Simulation summary

* Ba4Zn2BiAsSb2 [#6]: r²SCAN+rVV10+SOC (remark: doubtful: it includes the strain energy of another functional's geometry) formation energy -0.98 eV/atom
* La2Au3Sb [#25]: MACE-MPA-0 (machine-learned potential) formation energy -0.86 eV/atom